DFT results

gas-phase reaction Hf(OMe)3(OEt) → Hf(OH)(OMe)3 + C2H4 by r²SCAN-D4//PBE0-D3(BJ) (remark: not checked against measurements) → single-step enthalpy barrier at 298 K 256.5 kJ mol⁻¹
gas-phase reaction GaH2(tBu) → GaH + isobutane by ωB97M-V (remark: not checked against measurements) → single-step enthalpy barrier at 298 K 234.6 kJ mol⁻¹, Δ‡G (one step, 298 K, 1 bar) 238 kJ mol⁻¹, Δ‡G (one step, 500 K, 1 bar) 240 kJ mol⁻¹, Δ‡G (one step, 700 K, 1 bar) 241 kJ mol⁻¹, activation entropy ΔS‡ at T = 298 K and p = 1 bar for a single step -11 J/(mol K)